First-principles data

At the DFT (PBEsol) level, CsRaBiTeO$_{6}$ in R$\bar{3}$m shows an average volume per atom of 15.9 Å^3/atom.

According to r2SCAN meta-GGA, the (110) surface plane of Ru$_{2}$ZnSn in Fm$\bar{3}$m (remark: on (110), next to Ru) has a ΔE‡_diss from H$_{2}$O(g) (r²SCAN) of 0.22 eV, a dissociation barrier of adsorbed H$_{2}$O (r2SCAN) of 0.68 eV, a H$_{2}$O dissociation TS energy (r2SCAN) of 0.22 eV and an E$_{FS}$(H$_{2}$O dissociation, adjacent fragments, r²SCAN) of -0.38 eV.

At the r2SCAN meta-GGA level, the (011) surface plane of Ba$_{3}$O$_{2}$Te in Immm (remark: on (011), nearest to Ba and O) shows a dissociation barrier of adsorbed H$_{2}$ (r2SCAN) of 0.07 eV and a H$_{2}$ dissociation TS energy (r2SCAN) of -0.03 eV.

At the r2SCAN meta-GGA level, CuReN2 in P63/mmc shows a shear modulus G of 116 GPa and an elastic modulus of 306 GPa.

According to the study of adsorption in BEEF-vdW (on RPBE's structures), the (0001) surface plane of Pt$_{8}$PTe$_{7}$ in R3m has a BEEF-vdW error estimate for E$_{ads}$(H) of 0.15 eV, a BEEF-vdW ensemble spread in ΔE$_{ads}$(CO) of 0.06 eV and a Bayesian error estimate (BEEF-vdW) for the difference in hydrogen and CO adsorption energies of 0.14 eV.

According to r2SCAN meta-GGA, the (001) surface of Pd5Ge3 in C2/c has a surface energy per unit area of 1.11 J/m².

At the r2SCAN meta-GGA level, TaNbSb in P4/nmm shows an average volume per atom of 21.3 Å^3/atom.

According to HSE06 hybrid DFT, ordered In$_{0.75}$Al$_{0.25}$Sb$_{0.5}$As$_{0.5}$ in C2 has a calculated direct band gap of 0.82 eV and a bandgap calculated with spin–orbit coupling (SOC) of 0.67 eV.

At the r2SCAN meta-GGA level, the (331) surface plane of Ti$_{2}$MnFe in Fm$\bar{3}$m shows a surface energy per unit area of 2.08 J/m².

At the r2SCAN meta-GGA level, KNiCu$_{5}$AlAs$_{2}$ in R3m shows an average volume per atom of 15.9 Å^3/atom.

At the r2SCAN meta-GGA level, the (110) surface plane of brownmillerite-type Sr$_{2}$MnAlO$_{5}$ shows a surface energy per unit area of 1.18 J/m².

According to r2SCAN meta-GGA, BaCa3Mg8N8 in P-3m1 has a bulk modulus of 105 GPa.